Simulation summary

formula  symmetry  method  remark  result
Bi4Te3Se3  Cm  r2SCAN+rVV10 and r2SCAN  signs depend on the cell's orientation  piezoelectric constant e11 0.20 C/m2; piezoelectric constant e12 0.08 C/m2; piezoelectric constant e13 0.05 C/m2; piezoelectric constant e15 0.01 C/m2; piezoelectric constant e24 -0.10 C/m2; piezoelectric constant e26 0.12 C/m2
hexagonal La3AgGeS7  P6_3  DFT-r2SCAN  signs depend on the cell's orientation  piezoelectric constant e14 -0.10 C/m2; piezoelectric constant e15 -0.21 C/m2; piezoelectric constant e31 -0.37 C/m2; piezoelectric constant e33 0.57 C/m2
tetragonal AgIn5S8  P-42m  r2SCAN+rVV10 and r2SCAN  signs depend on the cell's orientation  piezoelectric constant e14 -0.32 C/m2; piezoelectric constant e36 -0.34 C/m2
triclinic PtSi3P2  P1  DFT-r2SCAN  signs depend on the cell's orientation  piezoelectric constant e11 0.02 C/m2; piezoelectric constant e12 -0.03 C/m2; piezoelectric constant e13 0.04 C/m2; piezoelectric constant e14 0.01 C/m2; piezoelectric constant e15 0.03 C/m2; piezoelectric constant e16 -0.13 C/m2
monoclinic ZrTe5  Cm  r2SCAN+rVV10 and r2SCAN  signs depend on the cell's orientation  piezoelectric constant e31 0.44 C/m2; piezoelectric constant e32 0.08 C/m2; piezoelectric constant e33 0.18 C/m2; piezoelectric constant e35 -0.05 C/m2
triclinic ZnGa2Te3S  P1  r2SCAN+rVV10 and r2SCAN  signs depend on the cell's orientation  piezoelectric constant e11 -0.03 C/m2; piezoelectric constant e12 0.00 C/m2; piezoelectric constant e13 0.00 C/m2; piezoelectric constant e14 -0.05 C/m2; piezoelectric constant e15 -0.08 C/m2; piezoelectric constant e16 0.00 C/m2
monoclinic Ba2SiSe5  Cm  r2SCAN+rVV10 and r2SCAN  signs depend on the cell's orientation  piezoelectric constant e11 0.21 C/m2; piezoelectric constant e12 0.12 C/m2; piezoelectric constant e13 0.21 C/m2; piezoelectric constant e15 -0.13 C/m2; piezoelectric constant e24 -0.26 C/m2; piezoelectric constant e26 -0.45 C/m2
monoclinic CaNb3O8  Cm  PBEsol+U  signs depend on the cell's orientation  piezoelectric constant e31 -0.28 C/m2; piezoelectric constant e32 -0.28 C/m2; piezoelectric constant e33 -0.59 C/m2; piezoelectric constant e35 0.00 C/m2
SrTiGe2O7  C2  DFT-r2SCAN  signs depend on the cell's orientation  piezoelectric constant e14 0.51 C/m2; piezoelectric constant e16 0.37 C/m2; piezoelectric constant e21 -0.32 C/m2; piezoelectric constant e22 -0.80 C/m2; piezoelectric constant e23 -0.89 C/m2; piezoelectric constant e25 -0.12 C/m2
orthorhombic BiMoO4  Pnc2  r2SCAN+U and HSE06  signs depend on the cell's orientation  piezoelectric constant e15 2.65 C/m2; piezoelectric constant e24 2.75 C/m2; piezoelectric constant e31 2.14 C/m2; piezoelectric constant e32 2.62 C/m2; piezoelectric constant e33 3.02 C/m2
Ag2AsPS4  P1  r2SCAN+rVV10 and r2SCAN  signs depend on the cell's orientation  piezoelectric constant e21 -0.12 C/m2; piezoelectric constant e22 -0.32 C/m2; piezoelectric constant e23 -0.17 C/m2; piezoelectric constant e24 0.04 C/m2; piezoelectric constant e25 -0.03 C/m2; piezoelectric constant e26 0.07 C/m2
orthorhombic Cs2S5  P2_12_12_1  r2SCAN+rVV10 and r2SCAN  signs depend on the cell's orientation  piezoelectric constant e14 -0.04 C/m2; piezoelectric constant e25 0.08 C/m2; piezoelectric constant e36 -0.02 C/m2